Calculated properties

With HSE, we obtain for monoclinic Sn<sub>2</sub>PbO<sub>6</sub> [Cm] a formation energy from the elements of -1.31 eV per atom.